B_Si in ZrSi2(021) (Si termination, depth 0.4 Å), axes c < a < b, B relaxes off the site; rev-vdW-DF2; closest boron–zirconium contact distance: 2.58 angstrom